DFT results

When slip by 1/2[1-10] on (111) in Si (space group Fd-3m) (in the shuffle set, with 2×10²⁰ free holes per cm³) is calculated with PBEsol on r2SCAN geometries (remark: not checked against measurements), the unstable SFE with both in-plane and out-of-plane relaxation is 1385 mJ/m². When the γ-line for a rigid shift of 1/2[1-10] on the (111) plane of AlSb (space group #216) (in the shuffle set, with 10×10²⁰ free holes per cm³) is calculated with LDA on r2SCAN geometries (remark: not checked against measurements), the unstable SFE with both in-plane and out-of-plane relaxation is 706 mJ/m². When slip by 1/2[1-10] on (110) in Rh (space group Fm-3m) is calculated with RPBE on r2SCAN geometries (remark: not checked against measurements), the unstable SFE with out-of-plane relaxation only is 1004 mJ/m². We ran PBEsol on r2SCAN geometries on [001](100) slip in IrAl (space group #221) (remark: not checked against measurements) and found that its unstable SFE with out-of-plane relaxation only is 1532 mJ/m². When the γ-line for a rigid shift of 1/6[11-2] on the (111) plane of C (space group #227) (in the glide set, with 2×10²⁰ free electrons per cm³) is calculated with HSE06 on r2SCAN geometries (remark: not checked against measurements), the unstable SFE with out-of-plane relaxation only is 6066 mJ/m² and the GSFE at full slip (normal relaxation only) is 323 mJ/m². When the γ-line for a rigid shift of 1/3[11-20] on the (0001) plane of NbSi2 (space group #180) (between atomic planes 2.19 Å apart) is calculated with RPBE on r2SCAN geometries (remark: not checked against measurements), the unstable SFE with out-of-plane relaxation only is 1949 mJ/m². When [001](110) slip in Nb (space group #229) is calculated with RPBE on r2SCAN geometries (remark: not checked against measurements), the unstable SFE with out-of-plane relaxation only is 1317 mJ/m². When [001](110) slip in NiGa (space group #221) is calculated with RPBE on r2SCAN geometries (remark: not checked against measurements), the unstable SFE with out-of-plane relaxation only is 578 mJ/m². We ran LDA on r2SCAN geometries on the γ-line for a rigid shift of 1/3[-12-10] on the (10-10) plane of Ru (space group #194) (remark: not checked against measurements) and found that its unstable SFE with both in-plane and out-of-plane relaxation is 1272 mJ/m². When slip by 1/2[1-10] on (111) in ZnS (space group F-43m) (in the shuffle set, under 2% compressive biaxial strain in the plane) is calculated with LDA on r2SCAN geometries (remark: not checked against measurements), the unstable SFE with out-of-plane relaxation only is 951 mJ/m². We ran r2SCAN on the γ-line for a rigid shift of 1/2[1-10] on the (110) plane of BN (space group #216) (remark: not checked against measurements) and found that its unstable SFE with out-of-plane relaxation only is 8306 mJ/m², its normalised shear displacement at the peak of the γ-line, out-of-plane relaxation only is 0.5 and its ideal shear strength (atoms relaxed only normal to the slip plane) is 115.64 GPa. When the γ-line for a rigid shift of 1/3[-12-10] on the (10-10) plane of InAs (space group #186) (between atomic planes 2.49 Å apart) is calculated with LDA on r2SCAN geometries (remark: not checked against measurements), the unstable SFE with both in-plane and out-of-plane relaxation is 760 mJ/m². We ran PBEsol on r2SCAN geometries on the γ-line for a rigid shift of 1/6[11-2] on the (111) plane of Ge (space group #227) (in the glide set, under 2% compressive biaxial strain in the plane) (remark: not checked against measurements) and found that its unstable SFE with out-of-plane relaxation only is 1547 mJ/m² and its GSFE at full slip (normal relaxation only) is 53.8 mJ/m². We ran PBEsol on r2SCAN geometries on slip by 1/2[1-10] on (111) in AlAs (space group F-43m) (in the shuffle set, under 3% tensile strain along the plane's normal, counting the work against that constant stress) (remark: not checked against measurements) and found that its unstable SFE with out-of-plane relaxation only is 1038 mJ/m². When slip by 1/6[11-2] on (111) in Au (space group Fm-3m) (under 3% tensile strain along the plane's normal, counting the work against that constant stress) is calculated with RPBE on r2SCAN geometries (remark: not checked against measurements), the unstable SFE with out-of-plane relaxation only is 23.8 mJ/m² and the GSFE at full slip (normal relaxation only) is 8.9 mJ/m². When the γ-line for a rigid shift of 1/3[-12-10] on the (10-11) plane of Hf (space group #194) is calculated with PBEsol on r2SCAN geometries (remark: not checked against measurements), the unstable SFE with out-of-plane relaxation only is 834 mJ/m².